DFT results

Crystal, Symmetry, Case, Method, Isotropic HFCC for ¹³C [MHz], Dipolar ¹³C hyperfine coupling constant T (A∥ = a_iso + 2T) [MHz], Spin-up minus spin-down electron count in the atom's Voronoi cell [electrons]
4H-SiC, -, "Vac_Si–C_Si pair, 4H polytype, charge -2, spin 1, on the hexagonal site of Si and the quasi-cubic site of Si, about C1 symmetry, nucleus: C with 3 Si at 1.82 to 1.83 Å, 3.42 Å from the atom with the most spin", PBEsol on HSE06 geometries, 38.9, 20.4, 0.473
C, Fd-3m, "N_C, charge 0, spin 1/2, about C3v symmetry, nucleus: C with 3 C at 1.48 Å, with the most spin", DD-PBE0 on HSE06 geometries, 183, 67.1, 0.562